Rb2LiDyBr6 [Fm-3m], electron carriers / HSE / thermopower S with 1e+18 carriers/cm³ at room temperature -647 μV K⁻¹ / thermopower S with 1e+19 carriers/cm³ at room temperature -449 μV K⁻¹ / thermopower S with 1e+20 carriers/cm³ at room temperature -258 μV K⁻¹ / thermopower S with 1e+21 carriers/cm³ at room temperature -108 μV K⁻¹
Cu2GaAlSe2S2 [C2], hole transport / HSE06 + spin-orbit coupling / thermopower S with 1e+18 carriers/cm³ at room temperature 524 μV K⁻¹ / thermopower S with 1e+19 carriers/cm³ at room temperature 332 μV K⁻¹ / thermopower S with 1e+20 carriers/cm³ at room temperature 174 μV K⁻¹ / thermopower S with 1e+21 carriers/cm³ at room temperature 77 μV K⁻¹
kermesite (Sb2OS2), electron carriers / HSE06 + spin-orbit coupling / thermopower S with 1e+18 carriers/cm³ at room temperature -528 μV K⁻¹ / thermopower S with 1e+19 carriers/cm³ at room temperature -330 μV K⁻¹ / thermopower S with 1e+20 carriers/cm³ at room temperature -141 μV K⁻¹ / thermopower S with 1e+21 carriers/cm³ at room temperature -12 μV K⁻¹
BaZr(PO4)2 [P-3m1], electrons / r2SCAN + spin-orbit coupling / thermopower S with 1e+18 carriers/cm³ at room temperature -498 μV K⁻¹ / thermopower S with 1e+19 carriers/cm³ at room temperature -302 μV K⁻¹ / thermopower S with 1e+20 carriers/cm³ at room temperature -131 μV K⁻¹ / thermopower S with 1e+21 carriers/cm³ at room temperature -27 μV K⁻¹
CaZnSi3O8 [P-1], holes / r2SCAN + spin-orbit coupling (remark: The holes are so heavy that they may hop rather than move in bands, which the calculation assumes) / thermopower S with 1e+18 carriers/cm³ at room temperature 724 μV K⁻¹ / thermopower S with 1e+19 carriers/cm³ at room temperature 526 μV K⁻¹ / thermopower S with 1e+20 carriers/cm³ at room temperature 328 μV K⁻¹ / thermopower S with 1e+21 carriers/cm³ at room temperature 134 μV K⁻¹
Ga2SnSe4 [Cccm], electron carriers / r2SCAN + spin-orbit coupling / thermopower S with 1e+18 carriers/cm³ at room temperature -498 μV K⁻¹ / thermopower S with 1e+19 carriers/cm³ at room temperature -307 μV K⁻¹ / thermopower S with 1e+20 carriers/cm³ at room temperature -146 μV K⁻¹ / thermopower S with 1e+21 carriers/cm³ at room temperature -46 μV K⁻¹
BiRe2O6 [C2/c], holes / r2SCAN + spin-orbit coupling (remark: The undoped crystal's own electrons and holes change the coefficient by 10 μV/K or more up to 10²¹ per cm³ at 300 K, up to 10²¹ at 600 K and up to 10²¹ at 900 K, and the second set's often at heavier doping and lower temperature too. Those values, of which some even have their sign reversed, hang on the overlap, and on giving electrons and holes the same relaxation time. r2SCAN can close a real gap. HSE06 gives these bands no gap) / thermopower S with 1e+18 carriers/cm³ at room temperature -11 μV K⁻¹ / thermopower S with 1e+19 carriers/cm³ at room temperature -11 μV K⁻¹ / thermopower S with 1e+20 carriers/cm³ at room temperature -12 μV K⁻¹ / thermopower S with 1e+21 carriers/cm³ at room temperature -18 μV K⁻¹
Sr6Se5S [C2/m], electron carriers / HSE06 + spin-orbit coupling / thermopower S with 1e+18 carriers/cm³ at room temperature -488 μV K⁻¹ / thermopower S with 1e+19 carriers/cm³ at room temperature -292 μV K⁻¹ / thermopower S with 1e+20 carriers/cm³ at room temperature -118 μV K⁻¹ / thermopower S with 1e+21 carriers/cm³ at room temperature -27 μV K⁻¹
YAgSe2 [P212121], hole transport / r2SCAN + spin-orbit coupling / thermopower S with 1e+18 carriers/cm³ at room temperature 428 μV K⁻¹ / thermopower S with 1e+19 carriers/cm³ at room temperature 236 μV K⁻¹ / thermopower S with 1e+20 carriers/cm³ at room temperature 81 μV K⁻¹ / thermopower S with 1e+21 carriers/cm³ at room temperature 32 μV K⁻¹
AgNbO(SeO3)2 [Cmcm], electron carriers / r2SCAN + spin-orbit coupling / thermopower S with 1e+18 carriers/cm³ at room temperature -663 μV K⁻¹ / thermopower S with 1e+19 carriers/cm³ at room temperature -464 μV K⁻¹ / thermopower S with 1e+20 carriers/cm³ at room temperature -268 μV K⁻¹ / thermopower S with 1e+21 carriers/cm³ at room temperature -90 μV K⁻¹
ordered Ge0.25Si0.75O2 [P3221], electron carriers / r2SCAN + spin-orbit coupling / thermopower S with 1e+18 carriers/cm³ at room temperature -415 μV K⁻¹ / thermopower S with 1e+19 carriers/cm³ at room temperature -224 μV K⁻¹ / thermopower S with 1e+20 carriers/cm³ at room temperature -74 μV K⁻¹
La2ScSbO7 [Imma], electrons / r2SCAN + spin-orbit coupling / thermopower S with 1e+18 carriers/cm³ at room temperature -430 μV K⁻¹ / thermopower S with 1e+19 carriers/cm³ at room temperature -237 μV K⁻¹ / thermopower S with 1e+20 carriers/cm³ at room temperature -83 μV K⁻¹ / thermopower S with 1e+21 carriers/cm³ at room temperature -21 μV K⁻¹